DFT results

Compound  Symmetry  Case  Theory  Remark  Result
LiVPtZn  F-43m, #216  -  LDA  -  formation energy -0.39 eV per atom
Cd7BeS7Se  R3m, #160  -  HSE06  doubtful: it includes the strain energy of another functional's geometry  formation energy -0.74 eV per atom
Sn3WTe2S2Se4  Pm, #6  -  LDA  doubtful: it includes the strain energy of another functional's geometry  formation energy -0.24 eV per atom
monoclinic Cu2SiS3  Cc  -  PET-OMat-S+D3(BJ) (machine-learned potential)  -  volume 17.1 Å³ per atom
MgHfN2  P3m1, #156  under biaxial strain of -1.5% in the (11-20) plane, other dimensions fixed  r2SCANh  -  calculated smallest direct gap 4.415 eV
KRuF2Cl2  P4/mmm, #123  -  vdW-DF-cx  -  density of states within about 0.2 eV of the Fermi level 0.557 states/eV per atom; spin polarisation near the Fermi level -64.90 %; largest spin moment on one atom 0.822 μB
Co7Au  Fm-3m, #225  -  PBEsol+DMFT  -  largest lasting moment of a d shell in the paramagnet 1.131 μB; largest instantaneous moment of a d shell 1.747 μB; mass enhancement of the quasiparticles 3.089
HfZr2CrC4  P-1, #2  P-1 ordered phase  PBEsol  -  magnetic moment 0.18 μB per atom
In2GaSb3  C2/c, #15  -  r2SCAN  doubtful: the k-mesh, or the interpolation on it, may be too coarse  lattice constant a 7.300 Å; lattice constant b 12.62 Å; lattice constant c 7.359 Å
Rh3Co13  Cmm2  -1% biaxial strain in the (010) plane  PBEsol  -  longest distance from Rh to its first shell of neighbours 2.604 Å; strain normal to the (010) plane 0.674 %
Hg8SeTe7  Pmm2, #25  +1.2% biaxial strain parallel to (001)  r2SCAN  -  volume 35.0 Å³ per atom
gadolinium orthogallate  Pm-3m, #221  -  LDA  -  calculated band gap 1.52 eV
B6P3AsSb2  P3m1  -  LMBJ  -  calculated band gap 0.66 eV
Ta4TiCrFe2  P4/mmm, #123  -  PBEsol  -  density of states within about 0.2 eV of the Fermi level 0.587 states/eV per atom; spin polarisation near the Fermi level 11.23 %; largest spin moment on one atom 0.555 μB; orbital moment of the most magnetic element 0.015 μB
Ga4Fe4N  I4/mmm, #139  -  HSE06  doubtful  magnetic moment 0.17 μB per atom
Pt4CoNi5  P4/mmm, #123  -  PBEsol+SOC  -  magnetic moment 0.58 μB per atom